Simulation summary

Within r2SCAN, the (101) surface of Y2Mo3Ge4 (Pnma) is found to have a surface energy σ of 1.54 J/m^2.

Within r2SCAN, a (011)-oriented Ca3IrSi3 surface (#63) is found to have a surface energy σ of 0.98 J/m^2.

a (321)-oriented Fe8Co surface (#139) was studied in r2SCAN, where its surface energy σ equals 2.73 J/m^2.

Within r2SCAN, the (102) surface of ZrCuSiAs-type LaZnAsO (P4/nmm) is found to have a surface energy σ of 0.67 J/m^2.